Simulation summary

| formula | symmetry | system | functional | remark | result |
|---|---|---|---|---|---|
| CuBe<sub>2</sub>GaSe<sub>4</sub> | I-4, No. 82 | - | DD-RSH-CAM with spin-orbit coupling | - | calculated smallest vertical gap relative to the band gap E<sub>g</sub>, both from DD-RSH-CAM 0.00 eV |
| ZrNTe(0001) slab | R-3m, No. 166 | - | DFT-r2SCAN | - | E<sub>surf</sub> 0.03 J/m^2 |
| RhMo<sub>2</sub>O<sub>6</sub> | P4<sub>2</sub>/mnm, No. 136 | - | DFT-r2SCAN | - | shear modulus of elasticity 108 GPa; modulus of elasticity 286 GPa |
| AcSi<sub>2</sub> | P6/mmm, No. 191 | - | DFT-PBEsol | - | average volume per atom 22.9 Å³/atom |
| Ag2CdSiSe3S | Cm | - | r2SCAN+rVV10 | - | density 5.33 g cm⁻³; signed distance to the hull of all other phases (positive above) 43 meV/atom; energy of cohesion 3.40 eV atom⁻¹ |
| Ge3SiO8 | P21/c | (111) surface | DFT-r2SCAN | - | VBM depth below vacuum 8.26 eV |
| SrInSnBr<sub>5</sub> | P2<sub>1</sub>/c, No. 14 | - | DFT-HSE06 | - | calculated lowest direct bandgap 3.61 eV; calculated electronic band gap E<sub>g</sub> with SOC included 3.50 eV |
| HgBe<sub>7</sub>Te<sub>8</sub> | C2, No. 5 | interstitial hydrogen (H<sub>i</sub>) | r2SCAN, against HSE06's band edges | - | E<sub>C</sub> − E<sub>D</sub> 1.70 eV; acceptor energy level E<sub>A</sub> measured from the top of the valence band 0.81 eV; deepest defect transition level, from the nearer of the VBM and CBM 0.81 eV; formation energy of interstitial H⁺ with the Fermi level at the valence band maximum 1.32 eV |
| W(AsO<sub>3</sub>)(AsO<sub>4</sub>) | C2, No. 5 | - | r2SCANh | - | magnetic moment 0.00 μ_B/atom |
| YIrAl(101) slab | Pnma, No. 62 | - | RPBE | - | DFT (RPBE) adsorption energy for N* -0.94 eV |
| Gd<sub>7</sub>Cu<sub>16</sub>AuO<sub>32</sub> | P1, No. 1 | - | r2SCAN+U | - | formation energy from the elements -1.69 eV atom⁻¹ |
| Ni<sub>3</sub>Pd<sub>2</sub>Au | P-1, No. 2 | - | DFT-r2SCAN | the magnetic order is undecided | largest atom-resolved magnetic moment 0.86 μ_B; magnetic polarization J 0.36 T; magnitude of the spin polarisation of the Fermi-level density of states 51 %; energetic preference for ferromagnetism over the lowest-lying alternative ordering 0.0 meV per magnetic atom |